Within optB88-vdW//rev-vdW-DF2, the reaction CH3OH* → CH2OH* + H* on Rh(111) precovered with 6.0 CO per nm² (1.01 nm² cell) (remark: the same calculation in rev-vdW-DF2 missed its lab check on clean surfaces' barriers) is found to have an ETS − EIS, with the adsorbed reactant as initial state of 0.83 eV, a reverse activation barrier from the separately adsorbed products of 0.71 eV and a difference in gas-referenced transition-state energy between the covered and clean surfaces (covered − clean) of -0.41 eV. Ru(CO)3(a) → Ru(CO)2(a) + CO(a) on the ruthenium (0001) surface was studied in optB88-vdW//rev-vdW-DF2 (remark: the same calculation in rev-vdW-DF2 missed its lab check; only an estimate, as no saddle converged), where its ETS − EIS, with the adsorbed reactant as initial state equals 0.23 eV. the elementary step *CNH → *CN + *H on the Ni/Si-terminated (010) facet of NiSi in the cell setting with b < a < c was studied in r2SCAN+rVV10//rev-vdW-DF2 (remark: the same calculation in rev-vdW-DF2 missed its lab check), where its ETS − EIS, with the adsorbed reactant as initial state equals 0.93 eV. the reaction CH3CHCH2* → CH3CHCH* + H* on Al-terminated Al3Ti(110) was studied in optB88-vdW//rev-vdW-DF2 (remark: the same calculation in rev-vdW-DF2 missed its lab check), where its ETS − EIS, with the adsorbed reactant as initial state equals 0.88 eV and its ETS − E(gas-phase reactant) equals 0.43 eV. Within RPBE//rev-vdW-DF2, the reaction MoOI2* → MoI2* + O* on Mo(321) (remark: a bond is so stretched that an adsorbate may be little more than its pieces; the barrier may be far too high, as the path may not begin at the reactant's lowest pose) is found to have an ETS − EIS, with the adsorbed reactant as initial state of 0.55 eV. the reaction Ta(N(CH3)2)2* → Ta(CH3NCH2)(N(CH3)2)* + H* on N-terminated ε-TaN(10-11) was studied in optB88-vdW//rev-vdW-DF2 (remark: the same calculation in rev-vdW-DF2 missed its lab check; the barrier may be too low, as DFT didn't follow the whole path), where its ETS − EIS, with the adsorbed reactant as initial state equals 0.43 eV. Within rev-vdW-DF2, the H-transfer step from adsorbed SiH2F to the Ir(111) surface, SiH2F* → SiHF* + H* (remark: this method missed its lab check; the saddle is mainly another motion than the bond's breaking) is found to have an ETS − EIS, with the adsorbed reactant as initial state of 0.01 eV. Within optB88-vdW//rev-vdW-DF2, the dissociation of adsorbed TiF4 into adsorbed TiF3 and F on the Si-terminated (111) surface of C54-phase TiSi2 with 8.8 preadsorbed Si atoms per nm² (1.36 nm² cell) (remark: the same calculation in rev-vdW-DF2 missed its lab check on clean surfaces' barriers; DFT didn't follow the whole path; the saddle is mainly another motion than the bond's breaking) is found to have an ETS − EIS, with the adsorbed reactant as initial state of 0.53 eV, a reverse activation barrier from the separately adsorbed products of 0.52 eV, an ETS − E(gas-phase reactant) of 0.18 eV and a difference in gas-referenced transition-state energy between the covered and clean surfaces (covered − clean) of 0.36 eV.